Hf6C in P-31m | r2SCAN | formation energy: -0.28 eV/atom
orthorhombic As2 Ca1 N1 Sr3 in No. 71 | r2SCAN+rVV10 | formation energy: -1.21 eV/atom
monoclinic As2 Pt2 Sr1 in No. 14 | r2SCAN | formation energy: -0.85 eV/atom
tetragonal Fe1 La1 Ni1 Si2 in No. 119 | r2SCAN | formation energy: -0.64 eV/atom
tetragonal Ag1 Ba2 Bi4 Pt3 in No. 115 | r2SCAN+rVV10 | formation energy: -0.64 eV/atom
tetragonal Al1 Mg1 Rh2 in No. 123 | r2SCAN | formation energy: -0.89 eV/atom
SbP3O9 in Cc | r2SCAN | formation energy: -2.10 eV/atom
monoclinic Hf4 Mg1 S8 in No. 12 | r2SCAN | formation energy: -1.76 eV/atom